Computed values

## MnN2Cl2 in #12, neutral N vacancy, cell size N_atoms = 35
r²SCAN+rVV10 results
remark: not the ground state
mean outward relaxation of the nearest neighbours around the defect: -0.465 Å
displacement d_max of the most displaced host atom: 0.465 Å